Computed values

According to r2SCAN + SOC, B₂Cd₃O₈Pt in No. 12 has a r2SCAN+SOC band gap of 2.05 eV.

At the r2SCAN + SOC level, O₅PbY₂ in No. 55 shows a r2SCAN+SOC band gap of 1.51 eV.

At the r2SCAN + SOC level, Rb4Th2(P2Se6)3 in P-1 shows a r2SCAN+SOC band gap of 1.79 eV.

According to r2SCAN + SOC, H₂TeTl₂ in No. 166 has a r2SCAN+SOC band gap of 0.10 eV.